1. Cl-Si(100) (2×1, singly terminated dimer atoms) relative to a-SiO₂ at a surface OH coverage of 4.1 nm⁻², initial uptake of B2H6 with no inhibitor, 10 Pa precursor partial pressure: transition-state theory on ωB97M-V//r²SCAN+rVV10 (no better than guessing on published processes) (remark: r2SCAN+rVV10 missed its lab check on sticking probabilities; first steps on ideal surfaces, not a film's selectivity; one patch of a glass that a learned potential made; the limits are for a further step that takes 1 s or no time; the slab has a lower form; this approach missed its lab check on selectivity) lower limit of log10 of the uptake rate on Cl-terminated Si over that on SiO2 (400 °C) -13.8, lower limit of log10 of the uptake rate on Cl-terminated Si over that on SiO2 (500 °C) -13.5, lower limit of log10 of the uptake rate on Cl-terminated Si over that on SiO2 (600 °C) -13.4, upper limit of log10 of the uptake rate on Cl-terminated Si over that on SiO2 (400 °C) -8.8, upper limit of log10 of the uptake rate on Cl-terminated Si over that on SiO2 (500 °C) -7.6, upper limit of log10 of the uptake rate on Cl-terminated Si over that on SiO2 (600 °C) -6.7